- second transition state in the aqueous cleavage of the B-O bond of B(OH)2-OSi(OH)3 (a cluster model of borosilicate glass) by F⁻, no further explicit waters, etchant at 1 mol/L, associative path; at this point: B-O breaks: ωB97M-V/SMD//B3LYP-D4 B-O Wiberg bond order (bond to the leaving group) 0.13, intrinsic atomic orbital charge on the central B 1.02 e, intrinsic atomic orbital charge on the leaving O -1.17 e
- second transition state in the aqueous cleavage of the B-O bond of B(OH)F-OSi(OH)3 (a cluster model of borosilicate glass) by HF2⁻ with NH4⁺, 3 further explicit waters, etchant at 1 mol/L, its parts already together, associative path; at this point: H transfer: ωB97M-V/SMD//B3LYP-D4 B-O Wiberg bond order (bond to the leaving group) 0.63, intrinsic atomic orbital charge on the central B 1.01 e, intrinsic atomic orbital charge on the leaving O -0.84 e
- the third transition state in the aqueous cleavage of the B-O bond of B(OH)2-OSi(OH)3 (a cluster model of borosilicate glass) by OH⁻, 6 further explicit waters, etchant at 1 mol/L, associative path; at this point: B-O breaks: ωB97M-V/SMD//B3LYP-D4 B-O Wiberg bond order (bond to the leaving group) 0.26, intrinsic atomic orbital charge on the central B 0.91 e, intrinsic atomic orbital charge on the leaving O -0.99 e